According to transition-state theory on optB88-vdW//r2SCAN+rVV10 (no better than guessing on published processes), the initial uptake of bis(cyclopentadienyl)ruthenium with no inhibitor on Ru(0001) (bare) vs. β-Si3N4(0001) (OH: 6.0 nm⁻², NH: 6.0 nm⁻²) (precursor pressure at the surface 10 Pa) (remark: r2SCAN+rVV10 missed its lab check on sticking probabilities; first steps on ideal surfaces, not a film's selectivity; the slab has a lower form; this approach missed its lab check on selectivity; uptake on Ru(0001) may be too high) has a base-10 logarithm of the Ru(0001)-to-hydroxylated-Si3N4 uptake rate ratio at 150 °C of 19.5, a base-10 logarithm of the Ru(0001)-to-hydroxylated-Si3N4 uptake rate ratio at 250 °C of 15.5 and a base-10 logarithm of the Ru(0001)-to-hydroxylated-Si3N4 uptake rate ratio at 350 °C of 12.8.